Formula, Case, Functional, Remark, "Average adatom–adatom binding energy per atom of the cluster, isolated-adatom reference (positive = attractive) [eV]", Energy to remove one atom from the cluster as an isolated adatom [eV], Excess energy per atom relative to the bulk metal [eV], Energy released per atom on forming the adsorbed cluster from free gas-phase atoms (positive if exothermic) [eV]
Co_2/O-TiN(111) (full O layer on the next N sites), "best structure from the search, no reaction with the substrate", RPBE, the same calculation in r2SCAN+rVV10 missed its lab check; its magnetic state differs between methods; an idealized termination, -0.17, -0.35, 2.45, 1.90